Relaxed structures from a DFT study of interstitial C in Zn2SnO4 (P4122)

They can include metastable forms and reference structures, such as a clean host or a free molecule. Learned potentials proposed many of the starting structures, and made any amorphous part.

A periodic cell (CO160Sn40Zn80), relaxed in r2SCAN with forces of up to 0.17 eV/Å left:
281
Lattice="6.133 12.266 -8.6148 6.133 12.266 8.6148 12.266 -6.133 -8.6148" pbc="T T T"
Zn 17.013 6.148 -15.075
O 18.331 7.703 -15.148
O 16.818 3.221 -12.981
O 16.827 6.078 -12.979
O 16.804 9.339 -13.022
Sn 15.325 4.71 -12.91
O 13.828 6.082 -12.866
O 19.917 9.315 -12.901
Zn 18.374 10.896 -12.941
O 13.837 9.337 -12.845
Zn 16.82 7.697 -11.864
O 15.186 10.691 -10.861
O 18.423 10.686 -10.852
Zn 13.644 -0.001 -10.769
Sn 13.696 3.071 -10.764
O 12.327 4.571 -10.825
O 15.191 4.561 -10.843
Zn 13.641 6.137 -10.763
Sn 13.697 9.203 -10.773
Sn 19.777 9.165 -10.82
O 12.324 10.704 -10.829
Zn 19.758 12.254 -10.782
O 12.328 1.568 -10.717
O 15.189 1.585 -10.674
O 12.328 7.704 -10.713
O 15.192 7.715 -10.689
O 18.43 7.666 -10.723
O 18.442 13.837 -10.723
O 21.28 13.859 -10.749
Zn 10.707 4.583 -9.698
Zn 16.841 4.577 -9.689
Zn 10.705 10.721 -9.707
Zn 16.832 10.715 -9.702
O 13.826 0.065 -8.673
O 13.841 2.933 -8.694
O 13.854 6.194 -8.668
O 7.793 9.117 -8.707
O 13.858 9.064 -8.701
O 7.698 12.332 -8.675
O 13.829 12.322 -8.669
O 19.877 12.318 -8.685
O 19.994 15.204 -8.704
Zn 12.26 -4.757 -8.622
O 10.689 0.069 -8.566
Zn 12.258 1.382 -8.618
Sn 15.327 1.437 -8.606
O 10.757 6.199 -8.567
O 16.842 6.192 -8.56
Zn 12.309 7.521 -8.596
Zn 18.404 7.511 -8.611
Sn 9.285 7.588 -8.645
Sn 15.349 7.571 -8.622
O 10.696 12.325 -8.568
O 16.82 12.314 -8.553
Zn 12.266 13.636 -8.621
Zn 18.373 13.647 -8.628
Sn 15.334 13.69 -8.604
Sn 21.428 13.705 -8.625
O 10.685 2.937 -8.538
O 10.735 9.085 -8.531
O 16.832 9.064 -8.536
O 16.828 15.19 -8.527
Zn 13.804 -1.562 -7.562
Zn 19.956 10.705 -7.564
Zn 7.658 4.62 -7.543
Zn 13.827 4.579 -7.537
Zn 7.703 10.747 -7.516
Zn 13.832 10.707 -7.541
Zn 19.952 16.849 -7.543
O 9.336 -4.554 -6.554
O 9.372 7.724 -6.557
O 9.341 13.837 -6.557
Sn 10.827 -3.06 -6.476
Zn 10.88 0.011 -6.468
O 9.334 1.589 -6.548
O 12.197 1.578 -6.524
O 15.47 1.578 -6.541
Sn 10.827 3.081 -6.469
Zn 10.896 6.141 -6.46
Zn 17.024 6.133 -6.461
O 12.223 7.706 -6.507
O 15.483 7.713 -6.549
O 18.344 7.699 -6.517
Sn 10.854 9.209 -6.454
Sn 16.974 9.203 -6.465
Zn 10.891 12.267 -6.468
Zn 17.04 12.27 -6.462
O 12.211 13.829 -6.522
O 15.485 13.841 -6.54
O 18.354 13.842 -6.512
O 21.669 13.824 -6.505
Sn 10.837 15.326 -6.475
Sn 16.972 15.336 -6.457
Zn 17.029 18.404 -6.463
O 9.328 -1.575 -6.388
O 12.192 -1.557 -6.43
O 9.334 4.569 -6.378
O 12.207 4.576 -6.413
O 15.476 4.556 -6.377
O 6.136 7.794 -6.419
Sn 4.694 9.24 -6.436
O 6.078 10.73 -6.394
O 9.35 10.692 -6.37
O 12.22 10.71 -6.404
O 15.478 10.689 -6.38
O 18.353 10.697 -6.404
O 12.206 16.832 -6.412
O 15.477 16.827 -6.38
O 18.344 16.837 -6.408
O 21.592 16.831 -6.369
O 6.132 4.527 -6.262
Zn 7.69 1.562 -5.389
Zn 13.812 1.574 -5.392
Zn 13.842 7.688 -5.388
Zn 7.686 13.806 -5.409
Zn 13.833 13.817 -5.396
Zn 19.977 13.821 -5.389
Zn 19.959 19.957 -5.393
Zn 7.78 7.704 -5.333
O 10.681 -0.052 -4.375
O 4.53 3.193 -4.389
O 10.692 3.211 -4.397
O 16.825 3.196 -4.385
O 10.701 6.077 -4.361
O 16.836 6.073 -4.362
O 10.696 9.342 -4.385
O 16.824 9.341 -4.393
O 10.709 12.205 -4.367
O 16.838 12.209 -4.365
O 10.659 15.467 -4.411
O 16.829 15.482 -4.389
Sn 9.144 16.955 -4.382
O 10.671 18.321 -4.368
O 16.837 18.346 -4.367
Zn 6.131 -1.373 -4.312
Sn 9.187 -1.431 -4.319
O 7.692 -0.055 -4.258
O 13.798 -0.055 -4.29
Sn 9.203 4.697 -4.305
Sn 15.338 4.697 -4.307
Zn 12.269 4.763 -4.316
O 13.841 6.077 -4.254
Sn 9.209 10.839 -4.299
Sn 15.337 10.835 -4.312
Zn 6.133 10.898 -4.296
Zn 12.275 10.89 -4.307
Zn 18.399 10.891 -4.308
O 7.704 12.206 -4.252
O 13.838 12.208 -4.255
O 19.973 12.205 -4.256
Zn 12.264 17.029 -4.332
Sn 15.332 16.979 -4.311
Zn 18.398 17.024 -4.306
O 7.736 3.184 -4.195
O 13.83 3.225 -4.245
Zn 6.144 4.688 -4.229
O 4.572 6.055 -4.237
O 7.707 6.073 -4.231
O 7.729 9.349 -4.205
O 13.85 9.339 -4.229
O 19.967 9.334 -4.231
O 13.871 15.461 -4.249
O 19.982 15.471 -4.221
O 13.828 18.351 -4.239
Zn 10.706 13.819 -3.252
Zn 4.578 1.555 -3.231
Zn 10.704 1.563 -3.244
Zn 4.578 7.724 -3.178
Zn 10.718 7.693 -3.233
Zn 16.843 7.695 -3.241
Zn 16.853 13.83 -3.243
Zn 10.698 19.932 -3.216
Zn 16.857 19.967 -3.247
O 8.955 16.755 -2.359
O 12.35 16.782 -2.285
Zn 7.511 0 -2.158
Sn 13.689 3.065 -2.176
O 2.918 4.548 -2.238
O 6.208 4.554 -2.175
O 9.07 4.553 -2.229
O 12.327 4.571 -2.207
O 15.196 4.554 -2.237
Zn 13.649 6.132 -2.158
Sn 13.703 9.197 -2.162
Sn 19.824 9.195 -2.159
O 6.194 10.693 -2.202
O 9.066 10.696 -2.229
O 12.329 10.696 -2.211
O 15.193 10.691 -2.242
O 18.456 10.701 -2.21
Zn 7.51 12.255 -2.152
Zn 13.643 12.26 -2.154
Sn 13.73 15.309 -2.181
O 15.2 16.825 -2.243
Sn 13.711 21.459 -2.178
O 2.924 1.575 -2.078
O 6.197 1.567 -2.098
O 9.07 1.568 -2.058
Sn 7.588 3.056 -2.133
Zn 7.522 6.133 -2.146
O 6.207 7.702 -2.085
O 9.071 7.715 -2.066
O 12.331 7.697 -2.103
O 15.197 7.711 -2.078
O 18.455 7.693 -2.106
Sn 7.579 9.204 -2.141
O 9.057 13.842 -2.083
O 12.326 13.831 -2.118
O 15.208 13.832 -2.075
Zn 13.623 18.385 -2.11
O 15.216 19.998 -2.089
O 12.318 19.963 -2.037
Zn 10.639 16.515 -1.373
Zn 4.564 4.581 -1.083
Zn 10.714 4.573 -1.075
Zn 16.846 4.572 -1.082
Zn 10.714 10.703 -1.078
Zn 16.835 10.719 -1.084
C 10.512 18.158 -0.311
O 1.573 2.925 -0.092
O 7.719 2.921 -0.068
O 13.834 6.194 -0.059
O 7.718 9.057 -0.075
O 13.844 9.061 -0.091
O 7.691 12.316 -0.056
O 13.829 12.332 -0.059
O 7.714 15.189 -0.116
O 13.842 15.217 -0.099
O 13.926 18.511 -0.057
Sn 3.067 1.437 -0.011
O 4.563 6.196 0.05
O 7.704 6.191 -0.049
O 16.829 6.189 0.049
Zn 6.135 7.508 0.005
Zn 12.269 7.51 -0.004
Sn 9.207 7.562 0.003
Sn 15.334 7.567 -0.01
Zn 12.264 13.634 -0.007
Sn 9.192 13.68 -0.005
Sn 15.324 13.714 0.001
O 4.558 2.927 0.073
O 10.706 6.189 0.055
O 4.555 9.061 0.088
O 10.694 9.056 0.08
O 16.816 9.065 0.07
O 10.693 12.306 0.056
O 10.714 15.121 0.062
Zn 12.434 20.021 0.128
O 10.757 21.334 0.113
O 11.516 18.17 0.437
Zn 7.697 4.574 1.078
Zn 7.688 10.7 1.076
Zn 13.818 10.706 1.065
O 6.075 7.696 2.101
O 9.344 7.712 2.07
O 12.21 7.703 2.095
Sn 10.837 9.205 2.147
O 12.207 13.838 2.099
O 9.339 13.865 2.062
Sn 10.846 15.352 2.144
O 3.202 4.549 2.188
Zn 4.756 6.136 2.151
Sn 4.7 9.198 2.159
O 6.075 10.698 2.208
O 9.338 10.69 2.23
O 12.208 10.705 2.202
Zn 10.895 12.277 2.15
O 9.378 16.864 2.22
Zn 11.016 18.505 2.436
Zn 7.698 7.684 3.222
Zn 7.699 13.819 3.22
O 10.692 9.346 4.215
O 10.699 12.211 4.246
Sn 9.2 10.838 4.295
Zn 6.132 10.889 4.305
Sn 9.189 16.95 4.303
O 7.712 9.336 4.377
O 7.698 12.207 4.355
O 6.2 10.69 6.403
O 9.062 10.694 6.363
Zn 7.51 12.262 6.457

A periodic cell (CO160Sn40Zn80, charge +1, atomic moments summing to 0.8 μB), relaxed in r2SCAN:
281
Lattice="6.133 12.266 -8.6148 6.133 12.266 8.6148 12.266 -6.133 -8.6148" pbc="T T T"
Zn 17.031 6.139 -15.062
O 18.342 7.713 -15.129
O 16.82 3.209 -13.008
O 16.833 6.075 -12.977
O 16.816 9.343 -13.023
Sn 15.333 4.702 -12.926
O 13.829 6.07 -12.868
O 13.843 9.339 -12.85
Zn 18.408 10.826 -12.885
O 19.98 9.328 -12.831
Zn 16.847 7.696 -11.855
O 15.19 4.551 -10.858
O 15.191 10.685 -10.861
Sn 13.706 3.058 -10.789
O 12.327 4.552 -10.821
Zn 13.64 6.13 -10.771
Sn 13.697 9.197 -10.776
Sn 19.842 9.191 -10.759
O 12.327 10.7 -10.828
O 18.463 10.688 -10.809
Zn 19.776 12.26 -10.764
Zn 13.606 -0.023 -10.743
O 15.189 1.575 -10.69
O 12.325 7.696 -10.72
O 15.195 7.712 -10.697
O 18.46 7.698 -10.717
O 18.469 13.832 -10.7
O 21.33 13.842 -10.683
O 12.301 1.56 -10.629
Zn 10.708 4.6 -9.703
Zn 16.838 4.577 -9.704
Zn 10.705 10.716 -9.701
Zn 16.833 10.71 -9.698
O 11.153 -0.871 -8.908
O 13.885 2.971 -8.698
O 13.83 6.2 -8.677
O 7.714 9.066 -8.705
O 13.844 9.06 -8.707
O 7.699 12.32 -8.678
O 13.83 12.324 -8.671
O 19.967 12.318 -8.666
O 19.982 15.182 -8.687
Zn 12.263 -4.812 -8.613
O 13.805 0.114 -8.649
Sn 15.368 1.429 -8.632
O 10.7 6.197 -8.556
O 16.829 6.189 -8.571
Zn 12.265 7.518 -8.617
Zn 18.4 7.503 -8.621
Sn 9.206 7.58 -8.617
Sn 15.334 7.569 -8.629
O 10.697 12.325 -8.56
O 16.831 12.323 -8.562
Zn 12.264 13.639 -8.615
Zn 18.402 13.637 -8.606
Sn 15.33 13.697 -8.607
Sn 21.471 13.687 -8.612
Zn 12.394 1.632 -8.498
O 10.711 2.955 -8.491
O 10.693 9.07 -8.533
O 16.823 9.058 -8.539
O 16.821 15.187 -8.521
C 10.797 0.122 -8.364
Zn 13.814 -1.556 -7.555
Zn 13.811 10.701 -7.555
Zn 7.682 4.631 -7.513
Zn 13.835 4.618 -7.517
Zn 7.689 10.7 -7.541
Zn 19.964 10.7 -7.544
Zn 19.949 16.814 -7.524
O 15.484 1.576 -6.556
O 15.471 7.699 -6.555
O 9.335 -4.545 -6.537
Sn 10.836 -3.053 -6.487
O 9.352 1.618 -6.497
Zn 17.024 6.117 -6.484
O 6.079 7.705 -6.516
O 9.342 7.72 -6.544
O 12.209 7.711 -6.519
O 18.338 7.689 -6.518
Sn 4.703 9.203 -6.464
Sn 10.835 9.212 -6.463
Sn 16.962 9.184 -6.472
Zn 10.888 12.269 -6.461
Zn 17.019 12.262 -6.465
O 9.335 13.846 -6.545
O 12.203 13.834 -6.515
O 15.47 13.832 -6.537
O 18.338 13.822 -6.509
O 21.61 13.842 -6.544
Sn 10.831 15.335 -6.464
Zn 17.02 18.395 -6.46
O 9.373 -1.532 -6.407
O 12.21 -1.546 -6.379
O 12.254 1.664 -6.44
Sn 10.826 3.129 -6.411
O 15.476 4.548 -6.376
O 6.073 4.575 -6.398
O 9.328 4.585 -6.354
O 12.214 4.604 -6.388
Zn 10.887 6.162 -6.446
O 6.077 10.702 -6.404
O 9.336 10.693 -6.378
O 12.21 10.71 -6.405
O 15.469 10.679 -6.403
O 18.337 10.688 -6.417
Sn 16.964 15.323 -6.45
O 12.204 16.833 -6.409
O 15.471 16.812 -6.374
O 18.335 16.824 -6.398
O 21.601 16.819 -6.376
Zn 10.994 0.11 -6.228
Zn 7.671 1.572 -5.359
Zn 7.694 7.696 -5.387
Zn 13.827 7.684 -5.396
Zn 7.692 13.82 -5.386
Zn 13.82 13.825 -5.39
Zn 19.966 13.818 -5.395
Zn 19.955 19.95 -5.385
Zn 13.9 1.568 -5.333
O 4.573 3.213 -4.394
O 10.684 3.226 -4.354
O 16.821 3.193 -4.395
O 16.846 6.041 -4.388
O 4.576 6.084 -4.362
O 10.687 9.347 -4.39
O 16.793 9.316 -4.395
Sn 15.303 10.828 -4.354
Zn 18.431 10.885 -4.377
O 10.695 12.21 -4.36
O 16.823 12.188 -4.357
O 10.688 15.473 -4.394
O 16.819 15.455 -4.377
O 10.691 18.341 -4.366
O 16.834 18.336 -4.358
Zn 6.134 -1.376 -4.311
Sn 9.194 -1.441 -4.315
O 7.706 -0.06 -4.26
O 10.709 -0.061 -4.288
Sn 9.194 4.722 -4.277
Sn 15.337 4.687 -4.306
Zn 6.135 4.76 -4.301
Zn 12.268 4.774 -4.281
O 10.702 6.084 -4.349
Sn 9.193 10.836 -4.309
Zn 6.133 10.888 -4.305
Zn 12.254 10.897 -4.301
O 7.696 12.209 -4.252
Sn 9.198 16.961 -4.309
Zn 12.262 17.033 -4.316
Sn 15.334 16.963 -4.308
Zn 18.396 17.022 -4.307
O 13.835 18.338 -4.254
O 13.823 -0.07 -4.249
O 7.714 3.216 -4.211
O 13.848 3.211 -4.206
O 7.695 6.087 -4.243
O 13.848 6.077 -4.246
O 7.71 9.339 -4.223
O 13.817 9.331 -4.241
O 13.826 12.215 -4.241
O 19.972 12.218 -4.243
O 13.842 15.472 -4.23
O 19.972 15.464 -4.23
Zn 16.841 7.625 -3.288
Zn 4.597 1.56 -3.248
Zn 10.711 1.583 -3.18
Zn 4.583 7.7 -3.238
Zn 10.697 7.704 -3.232
Zn 10.707 13.829 -3.238
Zn 16.834 13.801 -3.215
Zn 10.714 19.952 -3.229
Zn 16.845 19.963 -3.24
O 18.517 10.609 -2.365
O 15.185 10.636 -2.286
Zn 7.512 -0.002 -2.154
O 2.939 4.56 -2.241
O 6.194 4.569 -2.203
O 9.059 4.56 -2.215
O 12.324 4.558 -2.197
O 15.196 4.56 -2.234
Zn 13.637 6.121 -2.157
Sn 7.566 9.199 -2.153
Sn 13.675 9.179 -2.168
Sn 19.907 9.153 -2.205
O 6.192 10.698 -2.209
O 9.06 10.689 -2.238
O 12.338 10.709 -2.197
Zn 7.508 12.263 -2.155
Sn 13.681 15.347 -2.171
O 9.059 16.819 -2.238
O 12.319 16.845 -2.216
O 15.192 16.818 -2.235
Zn 13.647 18.406 -2.157
Sn 13.706 21.462 -2.162
O 2.954 1.539 -2.076
O 6.198 1.565 -2.102
O 9.058 1.58 -2.061
Sn 7.565 3.07 -2.141
Sn 13.707 3.068 -2.137
Zn 7.504 6.136 -2.143
O 6.189 7.702 -2.093
O 9.059 7.711 -2.068
O 12.318 7.681 -2.101
O 15.222 7.724 -2.065
O 18.446 7.716 -2.12
Zn 13.658 12.275 -2.146
O 9.067 13.839 -2.067
O 12.325 13.837 -2.096
O 12.328 19.967 -2.102
O 15.201 19.977 -2.073
O 15.186 13.863 -2.043
Zn 16.863 9.944 -1.61
Zn 16.847 4.542 -1.083
Zn 4.581 4.568 -1.079
Zn 10.709 4.571 -1.06
Zn 10.703 10.708 -1.086
Zn 10.704 16.845 -1.083
O 1.582 2.934 -0.117
O 7.708 2.923 -0.074
O 13.8 6.159 -0.058
O 13.859 9.044 -0.093
O 7.714 9.057 -0.084
O 7.699 12.322 -0.055
O 7.713 15.185 -0.077
O 13.814 15.258 -0.079
O 13.837 18.475 -0.058
Sn 3.065 1.432 0.004
O 7.704 6.189 -0.048
Zn 6.147 7.505 0.006
Zn 12.257 7.511 0.003
Sn 15.308 7.491 0.02
Sn 9.203 7.565 0
O 13.836 12.344 -0.042
Zn 12.234 13.644 -0.014
Sn 9.2 13.693 0.001
Sn 15.251 13.812 0.046
Zn 12.267 19.781 -0.002
O 4.553 2.924 0.081
O 16.821 6.133 0.07
O 4.577 6.181 0.052
O 10.7 6.19 0.06
O 16.832 8.904 0.059
O 4.567 9.061 0.078
O 10.694 9.06 0.078
O 10.699 12.318 0.051
O 10.689 15.194 0.079
O 10.707 18.452 0.054
O 10.693 21.312 0.084
Zn 7.691 4.571 1.078
Zn 7.696 10.702 1.069
Zn 13.82 10.696 1.062
O 6.079 7.693 2.099
O 9.345 7.71 2.069
O 12.208 7.697 2.098
Sn 10.836 9.2 2.15
O 9.354 13.837 2.065
O 12.218 13.841 2.089
Sn 10.836 15.338 2.15
O 3.195 4.553 2.232
Zn 4.758 6.131 2.154
Sn 4.711 9.196 2.15
O 6.081 10.693 2.2
O 9.343 10.688 2.233
O 12.215 10.699 2.2
Zn 10.896 12.268 2.15
O 9.345 16.829 2.231
Zn 10.896 18.407 2.153
Zn 7.7 7.684 3.222
Zn 7.704 13.806 3.208
O 10.695 9.341 4.219
O 10.707 12.207 4.244
Sn 9.205 10.832 4.302
Zn 6.15 10.866 4.295
O 7.776 15.444 4.347
Sn 9.214 16.981 4.301
O 7.718 9.333 4.383
O 7.702 12.203 4.362
O 6.193 10.693 6.398
O 9.062 10.687 6.371
Zn 7.505 12.25 6.457

A periodic cell (CO160Sn40Zn80, charge +3, atomic moments summing to 0.7 μB), relaxed in r2SCAN:
281
Lattice="6.133 12.266 -8.6148 6.133 12.266 8.6148 12.266 -6.133 -8.6148" pbc="T T T"
Zn 17.038 6.12 -15.072
O 18.354 7.704 -15.113
O 16.826 3.219 -13.021
O 16.848 6.084 -12.983
O 16.803 9.334 -12.961
Sn 15.345 4.726 -12.949
O 13.825 6.072 -12.862
Zn 18.395 10.855 -12.853
O 13.84 9.348 -12.84
O 19.986 9.342 -12.835
Zn 16.84 7.674 -11.815
Zn 13.908 0.231 -11.048
O 15.218 4.585 -10.865
Sn 13.721 3.155 -10.805
O 12.311 4.584 -10.814
Zn 13.647 6.172 -10.782
Sn 13.691 9.21 -10.764
Sn 19.841 9.186 -10.758
O 12.322 10.71 -10.825
O 15.183 10.697 -10.844
O 18.468 10.689 -10.8
Zn 19.776 12.263 -10.761
Sn 13.778 -3.084 -10.73
O 12.412 1.557 -10.66
O 15.25 1.645 -10.681
O 12.318 7.708 -10.714
O 15.184 7.713 -10.685
O 18.466 7.688 -10.71
O 18.465 13.825 -10.712
O 21.324 13.845 -10.694
Zn 10.676 4.652 -9.721
Zn 16.882 4.661 -9.716
Zn 10.709 10.7 -9.697
Zn 16.833 10.714 -9.696
C 12.233 -0.675 -9.237
O 11.088 -0.296 -8.767
O 13.346 -0.249 -8.748
O 13.92 2.986 -8.708
O 13.832 6.204 -8.676
O 7.708 9.067 -8.696
O 13.835 9.065 -8.696
O 7.705 12.32 -8.676
O 13.835 12.327 -8.665
O 19.967 12.334 -8.673
O 19.977 15.186 -8.699
Zn 12.262 -4.815 -8.594
Sn 15.483 1.615 -8.642
Zn 12.333 1.807 -8.572
Zn 12.258 7.527 -8.616
Zn 18.406 7.514 -8.612
Sn 9.197 7.582 -8.614
Sn 15.329 7.585 -8.616
O 16.828 12.336 -8.581
Zn 12.278 13.635 -8.607
Zn 18.397 13.646 -8.621
Sn 15.327 13.708 -8.618
Sn 21.473 13.697 -8.628
O 10.675 2.926 -8.527
O 10.693 6.197 -8.546
O 16.833 6.216 -8.541
O 10.691 9.064 -8.528
O 16.818 9.065 -8.541
O 10.72 12.309 -8.546
O 16.814 15.197 -8.532
Zn 13.809 10.708 -7.551
Zn 19.97 10.707 -7.589
Zn 7.662 4.633 -7.519
Zn 13.853 4.674 -7.477
Zn 7.706 10.694 -7.53
Zn 19.944 16.817 -7.542
Zn 13.835 -1.894 -7.265
O 9.404 1.496 -6.576
O 12.217 1.562 -6.576
O 15.453 1.606 -6.591
O 21.617 13.845 -6.554
O 9.307 -4.581 -6.518
Zn 10.882 6.139 -6.459
O 6.075 7.697 -6.51
O 9.342 7.706 -6.543
O 12.206 7.689 -6.519
O 15.472 7.719 -6.538
O 18.344 7.72 -6.499
Sn 4.711 9.206 -6.479
Sn 10.838 9.197 -6.458
Sn 16.954 9.2 -6.481
O 18.325 10.708 -6.489
Zn 16.992 12.278 -6.504
O 12.21 13.826 -6.516
O 15.479 13.832 -6.539
O 18.321 13.828 -6.52
O 9.333 13.864 -6.531
Sn 16.958 15.338 -6.464
Zn 17.014 18.399 -6.461
Sn 10.798 -3.116 -6.388
O 12.171 -1.596 -6.363
O 9.383 -1.549 -6.386
Sn 10.821 3.076 -6.407
O 9.318 4.518 -6.375
O 6.059 4.569 -6.385
O 12.206 4.552 -6.41
O 15.491 4.568 -6.36
Zn 17.033 6.152 -6.448
O 6.085 10.703 -6.411
O 9.347 10.69 -6.372
O 12.215 10.695 -6.397
O 15.477 10.703 -6.392
Zn 10.898 12.257 -6.444
Sn 10.855 15.328 -6.447
O 15.466 16.816 -6.374
O 18.338 16.83 -6.402
O 21.604 16.822 -6.393
O 12.194 16.853 -6.418
Zn 10.943 0.014 -6.313
Zn 19.958 13.885 -5.472
Zn 7.674 1.553 -5.366
Zn 13.844 1.561 -5.355
Zn 7.699 7.694 -5.392
Zn 13.819 7.688 -5.395
Zn 13.83 13.826 -5.399
Zn 19.923 19.962 -5.364
Zn 7.701 13.801 -5.342
Zn 18.421 10.901 -4.503
O 4.521 3.191 -4.386
O 10.673 3.187 -4.372
O 16.817 3.216 -4.368
O 4.543 6.073 -4.354
O 10.687 6.06 -4.374
O 10.693 9.329 -4.387
O 16.856 9.389 -4.374
O 10.701 12.207 -4.358
O 19.951 12.205 -4.351
O 10.7 15.479 -4.381
O 16.832 15.47 -4.38
O 16.828 18.345 -4.359
O 10.691 18.361 -4.37
Zn 6.128 -1.38 -4.302
Sn 9.19 -1.428 -4.289
O 7.7 -0.054 -4.258
O 10.707 -0.062 -4.309
O 13.824 -0.069 -4.266
Sn 9.181 4.7 -4.298
Sn 15.332 4.714 -4.289
Zn 6.127 4.763 -4.304
Zn 12.26 4.768 -4.293
O 7.685 6.076 -4.251
O 16.835 6.09 -4.346
Sn 9.207 10.82 -4.3
Sn 15.319 10.844 -4.346
Zn 6.149 10.882 -4.313
Zn 12.26 10.897 -4.315
O 13.836 12.221 -4.256
O 16.878 12.176 -4.303
Sn 9.214 16.972 -4.269
Zn 12.263 17.046 -4.317
Sn 15.33 16.972 -4.312
Zn 18.389 17.044 -4.326
O 13.83 18.344 -4.253
O 7.698 3.2 -4.226
O 13.839 3.211 -4.231
O 13.827 6.081 -4.247
O 7.713 9.327 -4.216
O 13.844 9.332 -4.241
O 19.884 9.414 -4.164
O 7.71 12.194 -4.242
O 13.848 15.469 -4.233
O 19.991 15.471 -4.236
Zn 4.673 7.719 -3.296
Zn 4.606 1.534 -3.234
Zn 10.704 1.563 -3.178
Zn 10.663 7.679 -3.245
Zn 16.839 7.702 -3.244
Zn 10.703 13.822 -3.234
Zn 16.86 13.835 -3.238
Zn 10.712 19.962 -3.215
Zn 16.835 19.969 -3.234
O 15.062 10.718 -2.292
Sn 13.695 3.063 -2.154
O 6.166 4.567 -2.213
O 9.041 4.559 -2.234
O 12.308 4.552 -2.216
O 15.179 4.567 -2.227
O 2.833 4.658 -2.233
Zn 13.619 6.112 -2.153
Sn 13.615 9.16 -2.187
O 6.204 10.704 -2.222
O 9.06 10.683 -2.23
O 12.29 10.694 -2.209
Zn 7.528 12.263 -2.151
Zn 13.6 12.263 -2.165
Sn 13.678 15.351 -2.181
O 9.06 16.821 -2.216
O 12.316 16.847 -2.22
O 15.184 16.818 -2.24
Zn 13.642 18.416 -2.159
Zn 7.509 0.002 -2.144
O 2.964 1.598 -2.055
O 6.189 1.565 -2.089
O 9.046 1.583 -2.07
Sn 7.554 3.069 -2.147
Zn 7.507 6.132 -2.148
O 6.186 7.7 -2.067
O 9.049 7.699 -2.063
O 12.284 7.657 -2.095
O 18.454 7.798 -2.081
Sn 7.57 9.2 -2.145
O 9.072 13.839 -2.065
O 12.336 13.828 -2.09
O 12.327 19.978 -2.098
O 15.193 19.983 -2.069
Sn 13.701 21.477 -2.15
O 15.208 7.763 -2.049
O 15.236 13.857 -2.031
O 18.341 10.775 -1.644
Zn 4.586 4.567 -1.061
Zn 10.696 4.575 -1.08
Zn 16.837 4.555 -1.085
Zn 16.33 10.271 -1.052
Zn 10.683 10.693 -1.064
Zn 10.716 16.839 -1.067
O 1.597 2.897 -0.063
O 7.698 2.929 -0.078
O 13.784 6.169 -0.063
O 7.718 9.059 -0.073
O 13.887 9.084 -0.104
O 7.713 15.179 -0.078
O 13.797 15.246 -0.086
O 13.832 18.47 -0.059
Sn 3.095 1.397 0.025
O 4.491 6.208 0.041
O 7.689 6.186 -0.048
Zn 6.182 7.515 0.037
Zn 12.237 7.507 0.012
Sn 15.29 7.495 0.03
Sn 9.201 7.559 0.006
O 7.699 12.321 -0.048
O 13.927 12.309 -0.049
Zn 12.243 13.633 -0.017
Sn 9.199 13.689 0.006
Sn 15.24 13.824 0.016
Zn 12.267 19.781 -0.005
O 4.537 2.939 0.091
O 10.688 6.18 0.063
O 16.822 6.163 0.06
O 10.695 9.051 0.089
O 4.649 9.16 0.106
O 10.71 12.319 0.061
O 10.692 15.183 0.082
O 10.706 18.454 0.058
O 10.695 21.32 0.073
O 16.823 8.95 0.158
Zn 7.691 4.569 1.078
Zn 7.702 10.709 1.082
Zn 13.815 10.692 1.12
O 6.066 7.701 2.106
O 9.333 7.711 2.075
O 12.201 7.702 2.096
O 9.339 13.846 2.083
O 12.229 13.83 2.077
Sn 10.84 15.322 2.144
Zn 10.893 18.407 2.141
Zn 4.742 6.147 2.164
Sn 4.743 9.236 2.201
Sn 10.823 9.2 2.161
O 6.101 10.733 2.243
O 9.341 10.698 2.244
O 12.207 10.698 2.212
Zn 10.888 12.261 2.157
O 9.328 16.802 2.221
O 3.219 4.565 2.26
Zn 7.702 7.701 3.245
Zn 7.69 13.815 3.225
O 10.686 9.346 4.228
O 10.705 12.209 4.245
Sn 9.198 10.841 4.313
Zn 6.141 10.915 4.336
Sn 9.206 16.946 4.261
O 7.702 9.357 4.394
O 7.711 12.244 4.397
O 6.195 10.723 6.416
O 9.06 10.704 6.382
Zn 7.511 12.272 6.472
